| crystal | system | theory | remark | maximum optical phonon frequency at Γ (40-atom cell, LO–TO splitting neglected) [cm-1] |
|---|---|---|---|---|
| Y/Al co-doped BaTiO3 perovskite (3 Y replacing Ba and 3 Al replacing Ti per 8 f.u.) | single SQS, zero stress, space group P1 | GGA-PBEsol | not checked against measurements | 802 |